Computed values

PBEsol on HSE06 geometries predicts that N on O's site next to a vacancy of O in hexagonal La2O3 (P-3m1) (charge 0, spin 1/2, on the O site with 6 La at a mean 2.73 Å and the O site with 4 La at a mean 2.39 Å, about Cs symmetry, nucleus: La with 7 O at 2.35 to 2.75 Å, 3.82 Å from the atom with the most spin, mean of 2 alike) (remark: the isotropic part lacks core polarization) has an isotropic ¹³⁹La hyperfine coupling a of 14.1 MHz and an axial ¹³⁹La hyperfine coupling b (A∥ = a + 2b) of 0.17 MHz.